Simulation summary

crystal & symmetry & functional & formation energy [eV per atom] \\
\hline
InAl$_4$N$_5$ & Cmc2$_1$ & DFT-HSE06 & -1.2 \\